Calculated properties

Calculations on hexagonal Ta$_2$W$_3$N$_5$ in No. 187 (ε$_{biax}$ = +2.4% in the (0001) plane, all other strains zero) with TPSS yield a computed band gap of 0.00 eV.
Calculations on monoclinic ordered In$_{0.25}$Al$_{0.75}$P$_{0.25}$As$_{0.75}$ in No. 6 with HSE06@PBE yield a computed band gap of 1.75 eV.
With PBE0@PBE, we obtain for zinc-blende ZnSe a computed band gap of 2.86 eV. When it is measured, the band gap is 2.58 eV (298 K, direct).
With HSE06@PBE, we obtain for tetragonal SrAl$_2$HfO$_6$ in No. 123 (at a pressure of 6 GPa) a computed band gap of 3.94 eV.